Simulation summary

According to GGA-PBEsol, substitutional Pd on the Rh site (PdRh) (8-fold site) in ScRh4Ga3 [R-3m, no. 166] (site fraction 1/16) has a density of states within about 0.4 eV of the Fermi level of 0.379 states/eV per atom.

At the r²SCAN+D3(BJ)-ATM level, a neutral missing Cu atom (VCu) in LaCu2Zn10 [P-1, no. 2] (26-atom supercell) shows a density of states within about 0.4 eV of the Fermi level of 0.350 states/eV per atom.